## Ge19S22 (Amm2)
an independent-particle absorption spectrum (r2SCAN+D4, shifted to HSE06's gap) results
calculated height of the onset of absorption above the band gap: 0.11 eV
birefringence at 589 nm: 0.104
refractive index at 589 nm: 2.58